According to r2SCAN, a (0 1 0) slab of orthorhombic ScRb₃As₂ (Ibam) has an ionization potential of 1.66 eV.
According to r2SCAN, YCu3S3 (Pnma) has a theoretical energy gap of 1.54 eV. In experiments on YCu3S3 (trigonal, P-3), the band gap is 1.78 eV (conductivity).
According to r²SCAN+rVV10, orthorhombic InTlS₂ (P2₁2₁2₁) has a bulk modulus B0 of 31 GPa.
According to r2SCAN, tetragonal La₇Ba₂As₃S₆ (I4/mmm) has a volume of 28.5 A^3/atom.